According to rev-vdW-DF2, the band of the Si-O stretch of OH bonded to Si (mixed with the motion of the slab's own bonds; one mode per cell) at the reacting site before the step O-HfCl3* + H2S → O-HfCl2(SH)* + HCl (earlier: HfCl4 binds at O-H and loses Cl as HCl) on Q³ α-cristobalite SiO2(101) surface (4.9 SiOH nm⁻²) (1.6 nm² cell) (remark: such values missed their lab check in r2SCAN+rVV10) has a harmonic frequency of 946 cm^-1.